crystal  symmetry  case  theory  volume [Å3/atom]
MnFe2SiGe  P2/m, No. 10  -  r2SCAN meta-GGA  13.3
ZrS2  P63mc  -0.5% biaxial strain in the (0001) plane  HSE06+D3  23.3